First-principles data

Calculations on interstitially incorporated In in amorphous Al2O3 (mean over cells' lowest sites) with HSE06 on r2SCAN geometries (remark: not checked against measurements; a learned potential made the glass) yield a (+3/+1) transition level above the valence band of 2.60 eV and a (+1/0) donor level above the valence band of 4.56 eV. With G0W0 from r2SCAN + r2SCAN relaxation energies, we obtain for an arsenic dopant on an oxygen site in rock salt MgO (remark: the host's gap may be too narrow; not converged with the cell's size; not checked against measurements) a (0/-1) acceptor level above the valence band of 4.15 eV. Calculations on Hf on Si's site in α-Si3N4 (P31c) (on the 6c site with 4 N neighbours at a mean 1.74 Å) with DD-RSH-CAM (remark: spin-orbit coupling matters here, and is left out; less sure for a partly filled d or f shell) yield a (0/-1) acceptor level above the valence band of 5.94 eV and a (0/-1) acceptor level below the conduction band of 1.31 eV. Calculations on an interstitial boron atom in 3C-CSi with r2SCAN with HSE06 band edges (remark: a lower state may be missing; an unsure finite-size correction) yield a (+3/+2) triple donor level above the valence band of 1.39 eV and a (+3/+2) triple donor level below the conduction band of 0.84 eV. With DFT-HSE06, we obtain for an interstitial phosphorus atom in low quartz (O2Si) (remark: a lower state may be missing; the host's gap may be too narrow; this method missed its lab check) a (0/-1) acceptor level above the valence band of 5.25 eV and a (0/-1) acceptor level below the conduction band of 2.58 eV. Calculations on W on Se's site beside a vacancy of Se across the layer in free-standing monolayer 2H-WSe2 with dielectric-dependent range-separated hybrid r2SCAN (remark: such values missed their lab check) yield a (0/-1) acceptor level above the valence band of 1.89 eV, a (0/-1) acceptor level below the conduction band of 0.68 eV and an ε(0/-1) vs. vacuum of -3.87 eV. Calculations on an interstitial atom of S sitting inside the free-standing Janus 2H-MoSSe monolayer with DFT-HSE06 (remark: the same atoms are lower as another defect; such values missed their lab check) yield a (+2/+1) double donor level above the valence band of -0.11 eV, a (+2/+1) double donor level below the conduction band of 2.21 eV, an ε(+2/+1) vs. vacuum of -6.17 eV, a (+1/0) donor level above the valence band of 0.57 eV, a (+1/0) donor level below the conduction band of 1.54 eV and an ε(+1/0) vs. vacuum of -5.50 eV. With DFT-HSE06, we obtain for a barium dopant on a hafnium site in monoclinic HfO2 (remark: the host's gap may be too narrow) a (-1/-2) double acceptor level above the valence band of 1.50 eV and a (-1/-2) double acceptor level below the conduction band of 4.18 eV. With DFT-r2SCAN, we obtain for the silicon–carbon complex (Si_Hf–C_O) in ordered Hf0.5Zr0.5O2 (Pc, No. 7) (an ordered alloy, in its lowest form at each charge) (remark: its two charges lie on unlike sites or axes; not checked against measurements) a (+1/-2) transition level above the valence band of 2.71 eV, a pressure derivative of the (+1/-2) level position above the valence-band maximum of 11 meV/GPa and a pressure coefficient of EC − ε(+1/-2) of 2 meV/GPa. With dielectric-dependent range-separated hybrid r2SCAN, we obtain for O on an outer site of N in free-standing monolayer MoSi2N4 (remark: depends on the cell's size; such values missed their lab check) a (0/-1) acceptor level above the valence band of 2.92 eV, a (0/-1) acceptor level below the conduction band of -0.07 eV and an ε(0/-1) vs. vacuum of -3.10 eV. Calculations on a sulfur dopant on an oxygen site in rhombohedral FOY with DD-RSH-CAM (remark: the host's gap may be too wide) yield a (+2/0) transition level above the valence band of 3.24 eV and a (+2/0) transition level below the conduction band of 5.28 eV. Calculations on an interstitial S atom located within the sheet of suspended monolayer GaS with dielectric-dependent range-separated hybrid r2SCAN (remark: the defect holds the carrier little better than the perfect sheet does; a charge is only barely stable; such values missed their lab check) yield a (+2/0) transition level above the valence band of 0.43 eV, a (+2/0) transition level below the conduction band of 3.87 eV and an ε(+2/0) vs. vacuum of -6.91 eV. With DD-RSH-CAM, we obtain for an interstitial phosphorus atom in wurtzite BeO (P6_3mc, No. 186) (remark: a lower state may be missing; the guest may have taken a host atom's site; the host's gap may be too wide; this method missed its lab check) a (+3/+1) transition level above the valence band of 5.18 eV, a (+3/+1) transition level below the conduction band of 6.49 eV, a (-1/-3) transition level above the valence band of 8.18 eV and a (-1/-3) transition level below the conduction band of 3.49 eV. Calculations on a tin dopant on an aluminum site in wurtzite AlN with G0W0 from r2SCAN + r2SCAN relaxation energies (remark: the host's gap may be too narrow; not converged with the cell's size; not checked against measurements) yield a (+1/-1) transition level above the valence band of 4.84 eV. Calculations on an interstitial silicon atom in cubic diamond (C) with DD-RSH-CAM (remark: a lower state may be missing; not converged with the cell's size; this method missed its lab check) yield a (+1/0) donor level above the valence band of 1.43 eV, a (+1/0) donor level below the conduction band of 4.12 eV, a (0/-1) acceptor level above the valence band of 3.11 eV and a (0/-1) acceptor level below the conduction band of 2.44 eV. With DD-RSH-CAM, we obtain for an indium dopant on a strontium site in cubic O3SrTi (Pm-3m, No. 221) (remark: this method missed its lab check) a (+1/-1) transition level above the valence band of 3.34 eV and a (+1/-1) transition level below the conduction band of 0.93 eV.